Ag substituting for Au in HfZr2PtAu2Al3 (Amm2) (25% Ag) was studied in vdW-DF-C09, where its density of states within about 0.4 eV of the Fermi level equals 0.469 states/eV per atom.
Within DFT-PBEsol, substitutional Sb on the S site (site 3 of 3) in HfS₃ (P2₁/m, no. 11) (1 in 24) (remark: doubtful: the moment doesn't fit the electron count, so bands are partly filled on this k-mesh) is found to have a calculated gap between filled and empty levels of 0.000 eV.
Substitutional Na on the Pb site (site 4 of 4) in Pb₇STe₆ (P1̄, no. 2) (1 in 14) was studied in DFT-HSE06, where its substitution energy equals -0.41 eV.
Within PET-MAD-S 1.6 (machine-learned potential), ZrAuIn (F4̄3m, no. 216) is found to have a formation energy of -0.55 eV per atom.
Within DFT-r2SCAN, Sr₄Pb₄S₄TeSe₃ (R3m, no. 160) is found to have a calculated band gap of 2.01 eV.
Li₃Zn₅Ag₆ (Amm2, no. 38) was studied in DFT-r2SCAN, where its reflectance at 589 nm equals 86.37 %, its refractive index at 589 nm equals 0.654, its extinction coefficient at 589 nm equals 4.058, its refractive index at 193 nm equals 0.799 and its extinction coefficient at 193 nm equals 1.508.
Within DFT-HSE06, Ta₈V (I4/mmm, no. 139) (remark: doubtful: it includes the strain energy of another functional's geometry) is found to have a formation energy of 0.02 eV per atom.
Within DFT-HSE06, ScTiSnN (P3̄m1, no. 164) is found to have a density of states within about 0.4 eV of the Fermi level of 0.382 states/eV per atom.